crystal & system & functional & remark & orientationally averaged ε$_∞$ \\
\hline
polar orthorhombic (Pca21) ZrO$_2$ with Mn on 6.25% of the cation sites and compensating vacancies on 3.12% of the O sites & 0 GPa, Zr$_{30}$Mn$_2$O$_{62}$ quasirandom supercell, single configuration & r2SCAN+rVV10 & not checked against measurements & 5.01 \\
monoclinic (P21/c) HfO2 with Al on 12.5% of the cation sites and compensating vacancies on 3.12% of the O sites, with the dopants clustered on neighbouring sites & variable-cell relaxation to zero stress, Hf$_{28}$Al$_4$O$_{62}$ supercell & r²SCAN & not checked against measurements & 4.36 \\
P42/nmc tetragonal Hf$_{0.5}$Zr$_{0.5}$O$_2$ containing 12.5% silicon on the metal sites & 0 GPa, Hf$_{14}$Zr$_{14}$Si$_4$O$_{64}$ quasirandom supercell, single configuration & r²SCAN & not checked against measurements; the tetragonal cell is distorted, and is tetragonal only on average; the cell is held, and may deform if free & 4.65 \\
Hf$_{0.5}$Zr$_{0.5}$O$_2$ with the monoclinic P21/c structure and dual cation substitution by Al (9.38%) and P (9.38%) & 0 GPa, Hf$_{13}$Zr$_{13}$Al$_3$P$_3$O$_{64}$ quasirandom supercell, single configuration & LDA & not checked against measurements & 4.79 \\
P42/nmc Hf$_{0.5}$Zr$_{0.5}$O$_2$ containing 3.12 cation% Al, 3.12 cation% Y and compensating vacancies on 1.56% of O sites & 0 GPa, Hf$_{15}$Zr$_{15}$AlYO$_{63}$ quasirandom supercell, single configuration & PBEsol & not checked against measurements; the tetragonal cell is distorted, and is tetragonal only on average & 5.25 \\
P21/c HfO$_2$ with 12.5% of the cations replaced by Te & 0 GPa, Hf$_{28}$Te$_4$O$_{64}$ quasirandom supercell, single configuration & LDA & not checked against measurements & 5.30 \\
tetragonal (P42/nmc) ZrO2 with Ba on 3.12% of the cation sites and compensating vacancies on 1.56% of the O sites & stress-free, one quasi-random Zr31BaO63 cell & LDA & not checked against measurements; the cell is held, and may deform if free & 5.54 \\
lanthanum and silicon co-doped monoclinic Hf$_{0.5}$Zr$_{0.5}$O$_2$ (P21/c) on 6.25% and 3.12% of cation sites respectively, with 1.56% of O sites vacant for charge compensation & 0 GPa, Zr$_{15}$Hf$_{14}$La$_2$SiO$_{63}$ quasirandom supercell, single configuration & LDA & not checked against measurements & 5.04 \\